DFT results

perovskite SrTiO3 with 6 Ca for Sr in 8 formula units, one quasi-random cell, stress-free by GGA-PBEsol (remark: not checked against measurements; the perovskite cell's tilts and polarity may come from its cation order) -> formation energy relative to 0.25 perovskite SrTiO3 + 0.75 perovskite CaTiO3 41.3 meV per formula unit